Calculated properties

| crystal | space group | case | theory | remark | γ<sub>surf</sub> [J/m^2] | experimental value |
|---|---|---|---|---|---|---|
| NiRu<sub>2</sub>Mo<sub>3</sub>(11-20) surface | P-6m2 | 8.2 Å film | HISS | doubtful: it includes the strain energy of another functional's geometry | 2.81 | - |
| ZrTaRu | I4mm | (100) surface, 11.1 Å film | OFR2 | doubtful: it includes the strain energy of another functional's geometry | 2.73 | - |
| ScTi3In3 | P63/m | (10-10) surface, 14.2 Å film | HSE06 | doubtful: it includes the strain energy of another functional's geometry | 1.82 | - |
| Ni<sub>2</sub>Co<sub>6</sub>Fe(001) surface | Immm | 10.5 Å film | EAM (force field) | - | 1.99 | - |
| LiTiSi2O6 | C2/c | (001) surface, 5.0 Å film | MACE-MPA-0+D3(BJ) (machine-learned potential) | - | 1.70 | - |
| Au(0001) surface | R-3m | 14.3 Å film | PBEsol+D3(BJ) | doubtful: it includes the strain energy of another functional's geometry | 1.72 | Au (fcc, Fm-3m): mean surface energy = 1.4 J/m² |
| CaPd2NiGa4 | R-3m | (10-10) surface, 4.8 Å film | HSE06 | doubtful: it includes the strain energy of another functional's geometry | 1.09 | - |
| Be<sub>4</sub>B(100) surface | P4/nmm | 10.0 Å film | PBEsol | - | 2.21 | - |
| CoNiCu2 | R3m | (11-20) surface, 7.4 Å film | HSE06 | doubtful: it includes the strain energy of another functional's geometry | 1.49 | - |
| Cd4ZnSe2Te3 | Imm2 | (010) surface, 6.6 Å film | HSE06 | - | 0.29 | - |
| Ni<sub>3</sub>B(100) surface | I-4 | 8.3 Å film | r2SCAN | - | 2.47 | - |
| FeF<sub>2</sub>(001) surface | Pbcn | 9.8 Å film | PBEsol | not the ground state; doubtful: the cells may differ in a second way, such as a distortion that only some of them made, so their differences needn't come from the stated change | 0.31 | - |
| TiHf<sub>2</sub>N<sub>3</sub>(100) surface | P2<sub>1</sub>/m | 10.8 Å film | r2SCAN | - | 2.62 | - |
| CaF2-type UN<sub>2</sub>(111) surface | - | 15.1 Å film | r2SCAN | - | 1.20 | - |
| NiNaO<sub>2</sub>(100) surface | Pmmn | 5.6 Å film | r2SCAN | - | 1.96 | - |
| AlAg<sub>2</sub>Au<sub>5</sub>(100) surface | Pbam | 11.2 Å film | EAM (force field) | - | 1.23 | - |
| MgTiAuAg | F-43m | (110) surface, 4.6 Å film | HSE06 | doubtful: it includes the strain energy of another functional's geometry | 1.17 | - |
| Sn<sub>4</sub>Cu<sub>2</sub>Ni(001) surface | C2/m | 10.3 Å film | HSEsol | doubtful: it includes the strain energy of another functional's geometry | 0.84 | - |
| Zn<sub>2</sub>AgAu<sub>2</sub>Sr(11-20) surface | P-3m1 | 8.9 Å film | HISS+SOC | doubtful: it includes the strain energy of another functional's geometry | 0.89 | - |
| Mg2ZrIr3 | Cmmm | (010) surface, 6.7 Å film | BEEF-vdW | - | 2.12 | - |
| Co<sub>2</sub>La(11-20) surface | P6/mmm | 3.9 Å film | CHGNet 0.3.0 (machine-learned potential) | - | 1.03 | - |
| Zr3Co2PtAl3 | P-62m | (10-10) surface, 18.0 Å film | r2SCAN-L | doubtful: it includes the strain energy of another functional's geometry | 2.14 | - |
| Ti2InN | R-3m | (11-20) surface, 9.2 Å film | PBEsol | - | 1.92 | - |
| MoMn2B4 | Immm | (100) surface, 6.0 Å film | r2SCAN | doubtful: it includes the strain energy of another functional's geometry | 2.90 | - |